DFT results

GaMgAs (space group Cmcm) was studied in r²SCAN, where its distance between nearest gallium atoms equals 2.46 angstrom, its nearest-neighbour bond length d(Ga–As) equals 2.53 angstrom and its nearest-neighbour bond length d(Mg–As) equals 2.68 angstrom.
CuLaAsP (space group Imm2) was studied in r²SCAN, where its nearest-neighbour bond length d(Cu–P) equals 2.34 angstrom, its nearest-neighbour bond length d(As–P) equals 2.36 angstrom and its nearest-neighbour bond length d(La–Cu) equals 3.11 angstrom.
CuThSi (space group P6̄m2) was studied in r²SCAN, where its nearest-neighbour bond length d(Cu–Si) equals 2.37 angstrom and its nearest-neighbour bond length d(Th–Cu) equals 3.15 angstrom.
Ti₄Ce₃LaO₁₂ (space group Pm) was studied in r2SCAN+U, where its nearest-neighbour bond length d(Ti–O) equals 2.03 angstrom, its nearest-neighbour bond length d(Ce–O) equals 2.37 angstrom and its nearest-neighbour bond length d(La–O) equals 2.40 angstrom.
Within r2SCAN+rVV10, YAs₃S₆ (space group P2₁/m) is found to have a nearest-neighbour bond length d(As–S) of 2.26 angstrom and a nearest-neighbour bond length d(Y–S) of 2.75 angstrom.
AuCuBa (space group P6̄m2) was studied in r²SCAN, where its nearest-neighbour bond length d(Cu–Au) equals 2.63 angstrom and its nearest-neighbour bond length d(Ba–Cu) equals 3.44 angstrom.
Within r²SCAN, Co₉LaSi₄ (space group I4/mcm) is found to have a distance between nearest cobalt atoms of 2.28 angstrom, a nearest-neighbour bond length d(Co–Si) of 2.32 angstrom and a nearest-neighbour bond length d(La–Co) of 3.15 angstrom.
PaScAgS₄ (space group Imma) was studied in r²SCAN, where its nearest-neighbour bond length d(Ag–S) equals 2.56 angstrom, its nearest-neighbour bond length d(Sc–S) equals 2.60 angstrom and its nearest-neighbour bond length d(Pa–S) equals 2.72 angstrom.
Ba₄As₂BrCl (space group P2/m) was studied in r2SCAN+rVV10, where its nearest-neighbour bond length d(Ba–As) equals 3.22 angstrom, its nearest-neighbour bond length d(Ba–Cl) equals 3.43 angstrom and its nearest-neighbour bond length d(Ba–Br) equals 3.45 angstrom.
Cu₃Li₄RbF₁₂ (space group Im3̄) was studied in r²SCAN, where its nearest-neighbour bond length d(Cu–F) equals 1.85 angstrom, its nearest-neighbour bond length d(Li–F) equals 2.05 angstrom and its nearest-neighbour bond length d(Rb–F) equals 2.78 angstrom.
Within r²SCAN, NbNaF₅ (space group C2/c) is found to have a nearest-neighbour bond length d(Nb–F) of 1.91 angstrom and a nearest-neighbour bond length d(Na–F) of 2.25 angstrom.
Within r²SCAN, Ni₆ScGe₆ (space group Immm) is found to have a nearest-neighbour bond length d(Ni–Ge) of 2.39 angstrom, a distance between nearest germanium atoms of 2.45 angstrom and a nearest-neighbour bond length d(Sc–Ge) of 2.64 angstrom.
Ta₄SiC₂As (space group P6̄m2) was studied in r²SCAN, where its nearest-neighbour bond length d(Ta–C) equals 2.21 angstrom, its nearest-neighbour bond length d(Ta–Si) equals 2.63 angstrom and its nearest-neighbour bond length d(Ta–As) equals 2.65 angstrom.
Within r2SCAN+rVV10, C₉H₁₇NO₂ (space group P1̄) is found to have a nearest-neighbour bond length d(H–O) of 0.98 angstrom, a nearest-neighbour bond length d(H–N) of 1.02 angstrom, a nearest-neighbour bond length d(C–H) of 1.09 angstrom and a nearest-neighbour bond length d(C–O) of 1.25 angstrom.
Within r²SCAN, Ni₆Ge₂Sb (space group P6̄2m) is found to have a nearest-neighbour bond length d(Ni–Ge) of 2.31 angstrom and a nearest-neighbour bond length d(Ni–Sb) of 2.52 angstrom.
Within r2SCAN+rVV10, GaBrF (space group P-1) is found to have a nearest-neighbour bond length d(Ga–F) of 1.88 angstrom and a nearest-neighbour bond length d(Ga–Br) of 2.37 angstrom.
Within r2SCAN+rVV10, Bi₆ZnBa₂ (space group C2/m) is found to have a nearest-neighbour bond length d(Zn–Bi) of 2.83 angstrom and a nearest-neighbour bond length d(Ba–Bi) of 3.63 angstrom.
Within r²SCAN, ZrY (space group Pbcm) is found to have a distance between nearest zirconium atoms of 3.08 angstrom and a nearest-neighbour bond length d(Y–Zr) of 3.21 angstrom.
CrCuSrSe₃ (space group P2₁/m) was studied in r²SCAN, where its nearest-neighbour bond length d(Cu–Se) equals 2.44 angstrom, its nearest-neighbour bond length d(Cr–Se) equals 2.54 angstrom and its nearest-neighbour bond length d(Sr–Se) equals 3.13 angstrom.
Within r2SCAN+rVV10, Rb3Ce2PaTe6 (space group C2/m) is found to have a nearest-neighbour bond length d(Pa–Te) of 3.16 angstrom, a nearest-neighbour bond length d(Ce–Te) of 3.23 angstrom and a nearest-neighbour bond length d(Rb–Te) of 3.62 angstrom.
Within r2SCAN+rVV10, Cu₂TlKCl₄ (space group I222) is found to have a nearest-neighbour bond length d(Cu–Cl) of 2.12 angstrom, a nearest-neighbour bond length d(K–Cl) of 3.12 angstrom and a nearest-neighbour bond length d(Tl–Cl) of 3.17 angstrom.
Within r²SCAN, AlCoSc₃ (space group C2/m) is found to have a nearest-neighbour bond length d(Co–Al) of 2.55 angstrom and a nearest-neighbour bond length d(Sc–Co) of 2.59 angstrom.
CsCoAsCl6 (space group C2) was studied in r2SCAN+U+rVV10, where its nearest-neighbour bond length d(Co–Cl) equals 2.45 angstrom, its nearest-neighbour bond length d(As–Cl) equals 2.50 angstrom and its nearest-neighbour bond length d(Cs–Cl) equals 3.41 angstrom.
InCu₃La₄ (space group Pmm2) was studied in r²SCAN, where its distance between nearest copper atoms equals 2.49 angstrom, its nearest-neighbour bond length d(Cu–In) equals 2.63 angstrom and its nearest-neighbour bond length d(La–Cu) equals 2.82 angstrom.
Within r²SCAN, Bi₂CoSc₆ (space group P6̄2m) is found to have a nearest-neighbour bond length d(Sc–Co) of 2.66 angstrom and a nearest-neighbour bond length d(Sc–Bi) of 3.07 angstrom.
Within r2SCAN+rVV10, Rb7O2BrCl2 (space group Imm2) is found to have a nearest-neighbour bond length d(Rb–O) of 2.54 angstrom, a nearest-neighbour bond length d(Rb–Cl) of 3.22 angstrom and a nearest-neighbour bond length d(Rb–Br) of 3.45 angstrom.
V₂OsRbO₈ (space group C2/m) was studied in r²SCAN, where its nearest-neighbour bond length d(V–O) equals 1.61 angstrom, its nearest-neighbour bond length d(Os–O) equals 1.91 angstrom and its nearest-neighbour bond length d(Rb–O) equals 2.99 angstrom.
Within r²SCAN, Ga₂Au₅Cu (space group Pbam) is found to have a nearest-neighbour bond length d(Au–Ga) of 2.56 angstrom and a nearest-neighbour bond length d(Cu–Au) of 2.74 angstrom.
Within r2SCAN+rVV10, Li2AgVS4 (space group P-42m) is found to have a nearest-neighbour bond length d(V–S) of 2.17 angstrom, a nearest-neighbour bond length d(Li–S) of 2.41 angstrom and a nearest-neighbour bond length d(Ag–S) of 2.50 angstrom.
WVTa₆ (space group I4/mmm) was studied in r²SCAN, where its nearest-neighbour bond length d(Ta–V) equals 2.79 angstrom, its nearest-neighbour bond length d(Ta–W) equals 2.79 angstrom and its distance between nearest tantalum atoms equals 2.86 angstrom.
Within r²SCAN, Sn₂Ni₃Ti₂ (space group R3m) is found to have a nearest-neighbour bond length d(Ni–Sn) of 2.55 angstrom and a nearest-neighbour bond length d(Ti–Ni) of 2.55 angstrom.
Within r²SCAN, In₂Cu₄La₃ (space group C2/m) is found to have a distance between nearest copper atoms of 2.57 angstrom, a nearest-neighbour bond length d(Cu–In) of 2.64 angstrom and a nearest-neighbour bond length d(La–Cu) of 3.00 angstrom.